Computed values

ordered Ta0.125Nb0.875C (P2/m, no. 10), (001) plane strained biaxially by -1% by DFT-PBEsol => calculated energy band gap 0.00 eV
O4SiTi (Cmmm, no. 65), uniaxial strain ∥ [001]: +2% by MACE-MPA-0 (machine-learned potential) => E(ε) − E(0) 4.767 meV atom⁻¹, uniaxial tensile stress (negative in compression) 8.105 GPa
Cr3MnSe4 (P2/m, no. 10), uniaxial strain ∥ [100]: +1.2% by RPBE => net spin moment 0.10 μB per atom
HfSe2Te2W, nanosheet by HSE03 => calculated energy band gap 0.00 eV
Mn2Ni4SiZn (R-3m, no. 166) by DFT-PBEsol => mass density 8.059 g cm⁻³, mean nearest-neighbor separation 2.403 Å, unit-cell edge length a 3.997 Å, unit cell dimension c 19.58 Å, mean distance d_avg of the 14 nearest atoms from the Zn site 2.621 Å
Al2GaInO6 (Cm, no. 8), (010) plane strained biaxially by -3% by DFT-PBEsol => unit-cell edge length a 12.07 Å, unit cell dimension b 3.148 Å, unit cell dimension c 5.663 Å, mass density 5.292 g cm⁻³, mean nearest-neighbor separation 1.809 Å, min. Ga–1NN distance 1.944 Å
Co3GePtS2 (R-3m, no. 166), cell parameters taken from PtCo3SnS2 by DFT (LDA) => net spin moment 0.39 μB per atom
ordered Sn0.125Si0.875C (Pm, no. 6) by GFN1-xTB (tight binding) => hole effective mass (harmonic mean over directions) 1.151 m0, Hill shear modulus 124.8 GPa, Young's modulus (Voigt–Reuss–Hill average) 309.5 GPa, Poisson's ratio (Hill) 0.240, Vickers hardness (empirical model) 18.85 GPa
ordered Cd0.8Zn0.2O (I4/mmm, no. 139) by DFT-PBE (remark: doubtful) => electronic density of states near the Fermi level (within about 0.2 eV) 0.045 states/eV per atom
ordered MoS0.5Se1.5, nanosheet, both in-plane lattice constants changed by +1.5% by PBE+rVV10L (remark: doubtful) => conduction band minimum below the vacuum level 3.92 eV
Ag3Al (Pm-3m, no. 221) by DFT-PBE => unit-cell edge length a 4.093 Å, mass density 8.492 g cm⁻³, mean nearest-neighbor separation 2.894 Å; vs experiment: Ag3Al (Mn type (cP20), P4332): density 8.7 g/cm³
CGeSi2 (P3m1, no. 156) by DFT-PBEsol => ΔEf 0.36 eV atom⁻¹